{"compound": "KAlO2", "space_group": "Fd-3m", "method": "HSE06@PBE", "calculated direct band gap [eV]": 4.614}
{"compound": "Hf2ZrTiS8", "space_group": "I-42m", "method": "DFT (PBEsol)", "crystallographic density Dx [g/cc]": 5.284, "average nearest-neighbor distance [Å]": 2.424, "unit-cell edge length a [Å]": 6.101, "cell parameter along the c axis [Å]": 12.71, "average distance from the S site to its first coordination shell [Å]": 2.482}